Calculated properties

1. HfSiO4 (I41/amd), Al on Si's site next to B on Si's site, charge -1, spin 1/2, about Cs symmetry, nucleus: Hf with 8 O at 2.08 to 2.36 Å, 2.36 Å from the atom with the most spin: HSE (remark: the isotropic part lacks core polarization) A_iso(¹⁷⁷Hf) -10.6 MHz, ¹⁷⁷Hf anisotropic hyperfine parameter b (A∥ = a + 2b) -0.51 MHz
2. monoclinic hafnium oxide, S–C complex (SO–CO), charge -1, spin 1/2, on the O site with 4 Hf at a mean 2.20 Å and the O site with 3 Hf at a mean 2.08 Å, about C1 symmetry, nucleus: Hf with 6 O at 2.09 to 2.21 Å and 1 S at 2.42 Å, 4.55 Å from the atom with the most spin: HSE (remark: this charge is never the stable one; the isotropic part lacks core polarization) A_iso(¹⁷⁷Hf) 71.9 MHz, ¹⁷⁷Hf anisotropic hyperfine parameter b (A∥ = a + 2b) 5.39 MHz